Computed values

With r2SCAN ΔSCF on r2SCAN+rVV10 geometries, we obtain for a Cl atom (bonded to Hf) of intact adsorbed HfCl4 on Pd(111) (clean surface) (coverage 0.95 per nm²) (remark: not checked against measurements) a Cl 2p3/2 BE shift, initial-state part (adsorbate-free surface WF added, reference: Cl bonded to Hf in gas-phase HfCl4) of -1.05 eV.